Computed values

Calculations on Rh at an interstitial site in corundum (Al₂O₃) (charge +1, spin 1, about S6 symmetry) with DFT-HSE06 yield a net spin on all the Al atoms of -0.02 electrons, a net spin on all the O atoms of 0.51 electrons and a net spin on all the Rh atoms of 1.51 electrons.

With PBEsol on HSE06 geometries, we obtain for the Si–B complex (Si_{Al}–B_{Al}) in AlN (charge 0, spin 1/2, about C1 symmetry) a net spin on all the Al atoms of 0.30 electrons, a net spin on all the B atoms of 0.42 electrons, a net spin on all the N atoms of 0.28 electrons and a net spin on all the Si atoms of 0.00 electrons.